Formula  System  Method  Remark  d_min(N_ads···H_surf), nonbonded [Å]
atomic N on OCH3-covered α-cristobalite SiO2(101) (4.9 per nm²)  coverage 0.61 per nm²  r2SCAN+rVV10  at best metastable, as a reacted form is lower in r2SCAN+rVV10  2.55